PBEsol on r²SCAN geometries gives Ru-site Ag in amorphous Ru₅₀Ta₅₀ (mean across local environments, one per site) (remark: not checked against measurements; a learned potential made the glass; only 1 site gave a value; sites were chosen for an easy hop of the host's atom) an Eb(solute–V_Ru), neighbouring pair, positive for attraction of 0.19 eV and a ΔE‡ for the hop into a neighboring Ru vacancy of 0.65 eV. PBEsol on r²SCAN geometries predicts that Ru-site Ir in amorphous Ru₄₆W₂₈N₂₆ (mean across local environments, one per site) (remark: not checked against measurements; a learned potential made the glass; only 2 sites gave a value; sites were chosen for an easy hop of the host's atom) has an Eb(solute–V_Ru), neighbouring pair, positive for attraction of 0.03 eV.